{"formula": "Y2AlGaO6", "sg": "R-3", "xc": "SCAN", "remark": "doubtful: it includes the strain energy of another functional's geometry", "ΔH_mix relative to YAlO3 (R-3c) and YGaO3 (R-3c) [meV/atom]": 3.095}